According to r²SCAN, neutral V_Te (site 2 of 2) in BaSrTe₂ (R3m, #160) (28-atom cell) (remark: doubtful: the moment doesn't fit the electron count, so bands are partly filled on this k-mesh) has a total spin magnetic moment of the cell of 0.750 μ_B and a maximum site-projected spin moment of 0.020 μ_B.

According to GGA-PBEsol, neutral V_Ba in Cs₂BaThS₄ (P2/m, #10) (32-atom cell) (remark: doubtful: the moment doesn't fit the electron count, so bands are partly filled on this k-mesh) has a total spin magnetic moment of the cell of 1.833 μ_B and a maximum site-projected spin moment of 0.201 μ_B.

At the r²SCAN level, Cd_Ni in Ba₃NiO₄ (R3̄c, #167) (1 in 4) shows a total spin magnetic moment of the cell of 6 μ_B and a maximum site-projected spin moment of 1.405 μ_B.

According to r2SCAN+D3(BJ)-ATM, Zr_In (site 1 of 2) in CdIn₂SeTe₃ (P1, #1) (1 in 10) has a total spin magnetic moment of the cell of 1 μ_B and a maximum site-projected spin moment of 0.494 μ_B.

According to r2SCAN+D3(BJ)-ATM, neutral V_Se (site 1 of 3) in Hf₄S₅Se₃ (P3m1, #156) (36-atom cell) (remark: doubtful: the moment doesn't fit the electron count, so bands are partly filled on this k-mesh) has a total spin magnetic moment of the cell of 1.784 μ_B and a maximum site-projected spin moment of 0.270 μ_B.

According to BEEF-vdW, Pt_Ta in fergusonite LuTaO₄ (C2/c, #15) (1 in 4) has a total spin magnetic moment of the cell of 1 μ_B and a maximum site-projected spin moment of 0.370 μ_B.

At the r2SCAN+D3(BJ)-ATM level, a neutral Ir vacancy in Na2LiIrCl6 (R3) (40-atom cell) shows a total spin magnetic moment of the cell of 3 μ_B and a maximum site-projected spin moment of 0.452 μ_B.

At the HSE level, Re_Mn in YMnCo₄ (F4̄3m, #216) (1 in 4) (remark: doubtful) shows a total spin magnetic moment of the cell of 44.08 μ_B.

According to DD-r2SCANH, F_O in MoOCl₄ (I4, #79) (1 in 4) has a total spin magnetic moment of the cell of 1 μ_B and a maximum site-projected spin moment of 0.447 μ_B.

According to vdW-DF-C09, Cl substituting for O in RbAgO2 (Cmcm) (1 in 16) has a total spin magnetic moment of the cell of 1 μ_B and a maximum site-projected spin moment of 0.320 μ_B.

At the r2SCAN+D3(BJ) level, vanadium replacing Sn in 2H-SnS₂ (P3̄m1, #164) (1 in 9) (remark: doubtful) shows a total spin magnetic moment of the cell of 0.998 μ_B.

At the GGA-PBEsol level, neutral V_In (site 4 of 7) in In₇P₃As₄ (R3m, #160) (42-atom cell) (remark: doubtful: the moment doesn't fit the electron count, so bands are partly filled on this k-mesh) shows a total spin magnetic moment of the cell of 0.700 μ_B and a maximum site-projected spin moment of 0.107 μ_B.